Within r2SCAN, the (11-20) surface of CdHg2Te3 in P3m1 (6.9 Å film) is found to have an ionization energy of 5.21 eV. The (100) surface of gallium aluminum antimonide (Ga2AlSb3) in I-4m2, tetragonal (4.4 Å film) was studied in HSE06@PBE, where its ionization energy equals 5.26 eV. Within PW91, the (10-10) surface of sodium barium phosphide (NaBaP) in P-62m, hexagonal (6.8 Å film) is found to have an ionization energy of 1.89 eV. Within LAK, a (001) film of SnGeO4 (about 8 Å thick ({101} on the underlying tetragonal axes), with S for the outermost O) is found to have an ionization energy of 6.65 eV.